First-principles data

Mg7S5Se2 (space group No. 166), -2.4% biaxial strain in the (0001) plane, other dimensions held
functional: mBJ
calculated energy band gap: 3.0 eV

AuCl3 (gold(III) chloride) (space group No. 14), +4.5% shear strain between [001] and [010]
functional: mBJ
calculated energy band gap: 1.8 eV